Simulation summary

| Formula | Case | Method | Remark | Result |
|---|---|---|---|---|
| hydrogen-terminated 4H-SiC(000$\bar{1}$) with a single C–H bond on every outermost C atom | surface C atom (bonded to H and 2 Si, and to O of the adsorbate; 0.3 Å above the adsorbate-free surface's top heavy atom) beside adsorbed atomic O, coverage = 1.02/nm2 | r²SCAN ΔSCF on r²SCAN+rVV10 geometries | at best metastable, as a reacted form is lower; a bond of the surface opens | core-level C 1s binding energy (from the vacuum level of the adsorbate-free surface, calibrated to one measured line) 287.88 eV; core-level C 1s binding-energy shift (relative to the substrate's own line) 2.00 eV; initial-state part of the C 1s shift (relative to the substrate's own line) 1.39 eV; final-state (screening) part of the C 1s shift (relative to the substrate's own line) 0.61 eV |
| CH2 adsorbed on Si-terminated PtSi(011) (axes b < a < c) precovered with 3.8 CH3 per nm² | in-plane cell area 1.58 nm² | RPBE//rev-vdW-DF2 | the same calculation in rev-vdW-DF2 missed its lab check on clean surfaces | formation energy (against CH4(g) and H2(g)) 1.33 eV |
| a-In-Ga-O (cation ratio In:Ga = 1:1) | O atom (bonded to 2 In and 1 Ga; 2.83 Å from the defect) at an O vacancy holding two H (charge +2; as one H on metal and a hydroxyl; the missing O was bonded to 3 In and 1 Ga; nearest metals In at 2.0 Å, In at 2.2 Å, Ga at 2.4 Å, In at 2.8 Å and In at 3.8 Å) | r2SCAN meta-GGA | such values missed their lab check; a learned potential made the glass | quadrupole coupling C_Q of ¹⁷O 5.25 MHz; field-gradient asymmetry η 0.51 |
| N_O defect near the Al$_{2}$O$_{3}$-on-Al$_{0.25}$Ga$_{0.75}$N(0001) interface | interface 2, Al$_{0.25}$Ga$_{0.75}$N (000$\bar{1}$) (N face)/amorphous Al$_{2}$O$_{3}$, d = 1.7 Å into the Al$_{2}$O$_{3}$, site bonded to 3 Al atoms | r2SCAN meta-GGA | one site in one model; the defect moves or rebonds away from this site; the same calculation in HSE06 missed its lab check | transition level above valence band of Al0.25Ga0.75N (0/-1) 0.78 eV |
| amorphous phase of In-Ga-Zn-O with 3:2:1 cation stoichiometry | O atom (bonded to 1 In, 1 Ga and 1 Zn; 3.94 Å from the defect) at an O vacancy holding one H (charge -1; as H on metal; the missing O was bonded to 1 In, 1 Ga and 1 Zn; nearest metals Zn at 1.9 Å, Ga at 1.9 Å, In at 2.2 Å, Ga at 3.2 Å and In at 3.7 Å) | LAK on r²SCAN geometries | such values missed their lab check; a learned potential made the glass; metals trap two of the electrons, and in HSE06 such forms are almost never as stable as charge +1 | quadrupole coupling C_Q of ¹⁷O 4.44 MHz |
| Ru(0001), with a full layer of H in fcc hollows | N atom (in C8H22N2Si; bonded to 2 H, C and Si) of reacted SiH2(NHtBu)2 (turned into C8H23N2Si (with H from the slab, on Ru)), coverage 0.63 per nm² | PBEsol ΔSCF on r²SCAN+rVV10 geometries | its lab check passed, but had no case like this; other products may be lower | core-level N 1s binding energy (from the Fermi level, calibrated to one measured line) 400.81 eV |
| the gas-phase protolysis Pt(CH3)2(CO)2 + HBr → Pt(CH3)Br(CO)2 + CH4 | - | ωB97X-D3(BJ) | - | Pt-Br distance (new bond in the first product) 2.43 Å; Pt-Br Mayer bond order (new bond in the first product) 0.76; Hirshfeld charge on the Pt in the first product 0.28 e; H-C distance (new bond in the second product) 1.10 Å; H-C Mayer bond order (new bond in the second product) 1.00 |
| reaction Ru(acac)3* → Ru(acac)2* + acac* on Al-terminated RuAl(100) precovered with 4.3 C2H5 per nm² | 1.61 nm² cell, acac: acetylacetonate | harmonic transition-state theory on rev-vdW-DF2 | this method missed its lab check on clean surfaces' barriers; a lower path may have been missed; only an estimate, as no saddle converged; may be too fast, as any rise to the separated fragments isn't counted | log10 of the forward rate constant in s⁻¹ (200 °C) -6.7; log10 of the forward rate constant in s⁻¹ (300 °C) -3.2; log10 of the forward rate constant in s⁻¹ (400 °C) -0.8; log10 of the reaction probability per collision from the gas (300 °C, if the layer doesn't block it) -20.6 |